DFT results

At the DFT-r2SCAN level, ordered Hf0.4Zr0.6Ge [Cmcm, #63] shows a bulk modulus K of 133 GPa.
According to r2SCAN+rVV10, NaTlS3 [P-1, #2] has a total magnetic moment per atom of 0.00 μ_B/atom.
According to r2SCAN+rVV10, CaDy2O4 [Fd-3m, #227] has an energy of the next band above the CBM at the same k-point, relative to the CBM of 0.08 eV, a minimum energy spacing between the highest and second-highest valence bands near the band edge of 0.00 eV, a hole effective mass in the lightest direction of 1.89 m₀, a maximum eigenvalue of the hole effective-mass tensor of 1.89 m₀, a splitting between the spin-up and spin-down valence band maxima of 0.00 eV and a splitting between the top two valence bands at the VBM of 0.00 eV.
At the DFT (LDA) level, ZrIrZn [Cmcm] shows a total magnetic moment per atom of 0.00 μ_B/atom.
According to DFT-PBEsol, Cu9Al [Pbcm] has a formation energy of -0.02 eV atom⁻¹.
According to r2SCAN+rVV10, Y4C4Te [P-1] has a bulk modulus K of 58 GPa.
According to DFT-r2SCAN, Be4ZrN4 [I422, #97] has a formation energy of -0.96 eV atom⁻¹.
At the the study of adsorption in BEEF-vdW (on RPBE's structures) level, the (110) surface of Mn [I-43m] shows a Bayesian error estimate σ for the adsorption energy of oxygen (BEEF-vdW) of 0.30 eV.
At the RPBE level, the (001) surface plane of Ni5SnSi [P4/mmm, #123] shows a DFT-RPBE adsorption energy E_ads of O of -0.19 eV, a CO adsorption energy (RPBE) of -1.84 eV and an energy of adsorption of O minus that of CO using the Hammer–Hansen–Nørskov revised PBE (RPBE) functional of 1.66 eV.
At the DFT (LDA) level, NaSn2As2 [R-3m, #166] shows a mass density of 5.56 g/cm³, an E_hull (compound itself excluded from the hull) of -24 meV/atom and a total DOS at the Fermi energy of 0.32 per eV per atom.
According to DFT-r2SCAN, RbNaTlGaF6 [F-43m] has a total magnetic moment per atom of 0.00 μ_B/atom.
According to DFT-r2SCAN, CaSb [P63/mmc, #194] has an average energy of a set of vacancies of 1.37 eV.